DFT results

At the r2SCAN+U level, V4CrLiO12 [C2/c, #15] shows a shear modulus of 53 GPa and a Young's modulus of 134 GPa.
At the DFT-PBEsol level, NiMgLa4 [F-43m, #216] shows a formation energy of -0.1 eV/atom.
According to DFT-r2SCAN, Ti2V3Tc4 [P-3m1] has a mean energy of a set of vacancies of 3.15 eV.
At the DFT-r2SCAN level, M′-TaNdO4 shows a density of 8.13 g/cm³ and an energy above competing phases of -67 meV/atom.